Computed values

r2SCAN+D3(BJ) run on WVS3Se [P3m1], I substituting for S (site 1 of 6), 1 in 18 finished: substitution energy E_sub = 2.00 eV
r2SCAN run on PtNi2CuAl4 [P4mm], Zn_{Al} (next to 6 Al and 8 Ni), on 1 of 16 sublattice sites finished: substitution energy E_sub = 0.80 eV
PET-MAD-S 1.6 (machine-learned potential) run on CdHg3Se4 [I-42m], Ga substituting for Cd, 1 in 4 finished: substitution energy E_sub = -0.05 eV
rVV10 run on CdHg2S2Se [C2], Br substituting for Se, 1 in 4 finished: substitution energy E_sub = 0.07 eV
PBEsol run on L12 CrPt3, Sn_{Cr}, on 1 of 8 sublattice sites (remark: doubtful) finished: substitution energy E_sub = -0.25 eV
BEEF-vdW run on MgYPt2P2 [P6_3/mmc], Lu_{Y}, on 1 of 6 sublattice sites (remark: doubtful: it includes the strain energy of another functional's geometry) finished: substitution energy E_sub = 0.44 eV
SevenNet-0 (machine-learned potential) run on Sc2Se [P6_3/mmc], Ta_{Sc}, on 1 of 16 sublattice sites finished: substitution energy E_sub = 0.50 eV
optB88-vdW run on fluorite-type PtAl2, Cr_{Pt}, on 1 of 8 sublattice sites (remark: doubtful: it includes the strain energy of another functional's geometry) finished: substitution energy E_sub = 4.40 eV